Y3SiTe2(105) surface [Immm] by r2SCAN+rVV10 → surface energy γ 0.79 J m-2
ZnInAsTe [R3m], (01-12) surface by r2SCAN (remark: may be polar) → surface energy γ 0.64 J m-2
cesium erbium telluride (CsErTe2) [P6_3/mmc] by HSEsol → ρ 6.18 g/cc, decomposition energy (negative if stable) -76 meV per atom
CuSbS3 [R-3] by r2SCAN+rVV10 → energy per unit area required to peel a layer from the bulk 20.8 meV/Å^2
copper magnesium gallium selenide (CuMgGaSe3) [Cm] by r2SCAN+rVV10 → calculated Kane energy E_P of the lowest direct interband transition 1.08 eV
CdIn2Pb3 intermetallic [Cmmm] by r2SCAN → modulus of rigidity (G) 5 GPa, E 15 GPa
Fe7Ni5 intermetallic [Cmmm] by r2SCAN → width of the hyperbolic energy window 0.00 eV, chroma √(a*² + b*²) 2, L* colour parameter 82, CIELAB a* -1, b* 2, smallest eigenvalue of the plasma frequency tensor 6.24 eV
sodium indium selenide (NaInSe2) [R-3m] by r2SCAN+rVV10 → LTC in the direction of easiest heat flow at 300 K from the phonon Boltzmann equation at the r2SCAN level 2.68 W/mK